## tetragonal CaBi2HgO4 (P4/mmm)
r2SCAN+rVV10 results
formation energy: -1.6 eV per atom

## Ba2Rh4GaSb (P-3m1)
r2SCAN+rVV10 results
formation energy: -0.5 eV per atom

## tetragonal Nb2WAu2 (P4/nmm)
DFT (r2SCAN) results
formation energy: -0.1 eV per atom

## trigonal KCu3O2 (P-3m1)
hybrid DFT (HSE06) results
formation energy: -0.7 eV per atom

## thenardite (Na2SO4) (Fddd)
DFT (PBE) results
formation energy: -1.8 eV per atom
experimental value: formation enthalpy -1385 kJ/mol (298 K)

## hexagonal Sc2Ni3Si (P6_3/mmc)
DFT (r2SCAN) results
formation energy: -0.7 eV per atom

## Gd4ThCN4 (I4/mmm)
DFT (r2SCAN) results
formation energy: -1.5 eV per atom

## cubic Ta3Co8Be3 (Fm-3m), nonmagnetic calculation
DFT (r2SCAN) results
formation energy: -0.1 eV per atom

## rhombohedral Ni3V2S6 (R-3)
DFT (r2SCAN) results
formation energy: -0.8 eV per atom

## Na2AuAs (Cmcm)
HSEsol results
formation energy: -0.5 eV per atom

## orthorhombic ZrMn4P2 (Cmmm)
DFT (r2SCAN) results
formation energy: -0.6 eV per atom

## orthorhombic LaIr4PbB4 (F222)
DFT (r2SCAN) results
formation energy: -0.5 eV per atom

## orthorhombic K2PtTe2 (Immm)
optB86b-vdW results
formation energy: -0.8 eV per atom

## hexagonal Ti3Mo3Ge2C (P-62m)
DFT (r2SCAN) results
formation energy: -0.5 eV per atom

## orthorhombic K6TiTe4 (Pmn2_1)
DFT (r2SCAN) results
formation energy: -1.1 eV per atom

## β-lead dioxide
r2SCAN+rVV10 results
formation energy: -1.0 eV per atom
experimental value: formation enthalpy -277.4 kJ/mol (plattnerite, 298.15 K)

## trigonal Li2SrMg(PO4)2 (P-3)
DFT (r2SCAN) results
formation energy: -2.9 eV per atom

## orthorhombic NiRhBi (Pnma)
DFT (r2SCAN) results
formation energy: 0.1 eV per atom

## orthorhombic PbCd2O4 (Pbam)
r2SCAN+rVV10 results
formation energy: -1.2 eV per atom

## pyrite-type MgTe2 (Pa-3)
HSEsol results
formation energy: -0.7 eV per atom

## orthorhombic antimony(III) oxide (Sb2O3) (Imm2)
DFT (PBE) results
formation energy: -1.3 eV per atom
experimental value: Sb2O3 (β, cubic, Fd-3m): formation enthalpy -721 kJ/mol

## rock-salt VH (Fm-3m)
DFT (PBE) results
formation energy: -0.2 eV per atom

## LiIrTe4 (P21/c)
DFT (r2SCAN) results
formation energy: -0.5 eV per atom

## simple hexagonal silicon
DFT (PBE) results
formation energy: 0.3 eV per atom

## monoclinic tin(II) bromide (SnBr2) (C2/m)
rVV10 results
formation energy: -0.8 eV per atom
experimental value: SnBr2 (Pnma): formation enthalpy -61.5 kcal/mol

## rhombohedral Ba2Ac3As4 (R-3m)
DFT (r2SCAN) results
formation energy: -1.5 eV per atom

## tetragonal Mn2TlP2 (I4/mmm)
DFT (r2SCAN) results
formation energy: -0.4 eV per atom

## Lu3InN4 (Pm-3m)
DFT (r2SCAN) results
formation energy: -1.5 eV per atom

## alpha-lanthanum metaborate
hybrid DFT (HSE06) results
formation energy: -2.9 eV per atom

## orthorhombic hafnium(IV) nitride (Hf3N4) (Pnma)
DFT (r2SCAN) results
formation energy: -1.8 eV per atom

## tetragonal ScOsGaAl (P4/nmm)
DFT (r2SCAN) results
formation energy: -0.5 eV per atom

## rhombohedral silver iron sulfide (AgFeS2) (R3m)
DFT (r2SCAN) results
formation energy: -0.3 eV per atom